Task: estimate the LDA on r2SCAN geometries result for the γ-line for a rigid shift of 1/3[1-100] on the (0001) plane of hexagonal cadmium sulfide (CdS) in P63mc (in the glide set) (remark: not checked against measurements).
Answer: unstable SFE with out-of-plane relaxation only 708 mJ/m² and γ-surface energy at the full slip vector, atoms relaxed only perpendicular to the slip plane 9.6 mJ/m²